Simulation summary

HfGeSi4N8 [Pm] was studied in MACE-MPA-0+D3(BJ) (machine-learned potential), where its energy of formation equals -1.06 eV per atom. Within DFT (PBE), ZnSiP2 [R3m, #160] (remark: doubtful: it includes the strain energy of another functional's geometry) is found to have an energy of formation of -0.19 eV per atom. Measurements on ZnSiP2 (I-42d) find a formation enthalpy of -123.9 kJ/mol. Within MACE-MPA-0+D3(BJ) (machine-learned potential), ordered Ge0.25Si0.75O2 [P3, #143] is found to have an energy of formation of -2.67 eV per atom. NaLi3PbO4 [P-1, #2] was studied in DFT-LDA (remark: doubtful: it includes the strain energy of another functional's geometry), where its energy of formation equals -1.88 eV per atom. α-SnO [P4/nmm] was studied in r2SCAN+D3(BJ) (remark: doubtful: it includes the strain energy of another functional's geometry), where its energy of formation equals -1.42 eV per atom. Experimentally, SnO (P4/nmm) has a formation enthalpy of -280.71 kJ/mol (romarchite). Within PET-OMat-S+D3(BJ) (machine-learned potential), In4Sb3P [P-43m] is found to have an energy of formation of -0.04 eV per atom. Within RPBE, AuIn4 [Ccce, #68] (remark: doubtful: it includes the strain energy of another functional's geometry) is found to have an energy of formation of -0.07 eV per atom. ilmenite-type ZnGeO3 [R-3, #148] was studied in DFT-LDA (remark: doubtful: it includes the strain energy of another functional's geometry), where its energy of formation equals -1.91 eV per atom. Within PBE+D3(BJ), BiSb3Se2Te4 [Cm, #8] is found to have an energy of formation of -0.19 eV per atom. ordered Cd0.8Hg0.2Te0.6Se0.4 [Imm2, #44] was studied in PET-OMat-S+D3(BJ) (machine-learned potential), where its energy of formation equals -0.36 eV per atom. ordered Ge0.25Sn0.75O2 [Pmmm, #47] was studied in SevenNet-0 (machine-learned potential), where its energy of formation equals -1.64 eV per atom. Pb2HfTiO6 [I4/m] was studied in DFT-LDA (remark: doubtful: it includes the strain energy of another functional's geometry), where its energy of formation equals -2.74 eV per atom. Within SevenNet-0 (machine-learned potential), PbSO3 [P2_1/m, #11] is found to have an energy of formation of -1.34 eV per atom. In experiments on PbSO3 (phase not stated), the formation enthalpy is -669.9 kJ/mol (298 K). HfZr2CN2 [I4mm, #107] was studied in DFT (PBE), where its energy of formation equals -1.52 eV per atom. TaVN2 [P-6, #174] was studied in WC (remark: doubtful: it includes the strain energy of another functional's geometry), where its energy of formation equals -1.27 eV per atom. A freestanding sheet of Sn2ScBiSb2Te8 was studied in PET-OMat-S (machine-learned potential), where its energy of formation equals -0.38 eV per atom. ordered Ta1.5Nb1.5P2N [P1, #1] was studied in PET-OMat-S (machine-learned potential), where its energy of formation equals -0.74 eV per atom. Within DFT (PBEsol), Ti2GeSi3 [C2] is found to have an energy of formation of -0.62 eV per atom. tetragonal HfO2 was studied in DFT-LDA, where its energy of formation equals -3.83 eV per atom. As measured, HfO2 (phase not stated) has a formation enthalpy of -1120 kJ/mol (298 K). CaAl2C2 [P2/m, #10] was studied in DFT (PBEsol) (remark: doubtful: it includes the strain energy of another functional's geometry), where its energy of formation equals 0.20 eV per atom. Within DFT (PBEsol), YGaAl2O6 [R32, #155] is found to have an energy of formation of -2.84 eV per atom. Within DFT (PBEsol), ordered Sn0.25Si0.25Ge0.5 [Cm, #8] is found to have an energy of formation of 0.15 eV per atom. Within DFT (PBEsol), Sc2O3 [R-3c, #167] is found to have an energy of formation of -3.61 eV per atom. In the lab, Sc2O3 (cubic, Ia-3) shows a formation enthalpy of -1909 kJ/mol. orthorhombic NiGe was studied in r2SCAN+rVV10 (remark: doubtful: it includes the strain energy of another functional's geometry), where its energy of formation equals -0.30 eV per atom. Within SevenNet-l3i5 (machine-learned potential), In2ScGaZn2O8 [Pm, #6] is found to have an energy of formation of -1.91 eV per atom. CuPt-type GaAs0.5Sb0.5 was studied in optB88-vdW (remark: doubtful: it includes the strain energy of another functional's geometry), where its energy of formation equals -0.23 eV per atom. ordered Ba0.5Sr0.5Al4 [C2/m, #12] was studied in DFT (PBE), where its energy of formation equals -0.24 eV per atom. Within DFT (PBEsol), ordered Rb0.25Na0.75 [Fm-3m, #225] is found to have an energy of formation of 0.05 eV per atom. Hf2Zr2CN3 [P-3m1, #164] was studied in DFT (PBEsol), where its energy of formation equals -1.66 eV per atom. Sn4GeC3 [P-43m, #215] was studied in SevenNet-l3i5 (machine-learned potential), where its energy of formation equals 0.71 eV per atom. Within MACE-MPA-0 (machine-learned potential), CoVP2 [P63/mmc] is found to have an energy of formation of -0.63 eV per atom. A freestanding sheet of B2CTe [P3m1, #156] (1L) was studied in DFT-LDA, where its energy of formation equals 0.87 eV per atom.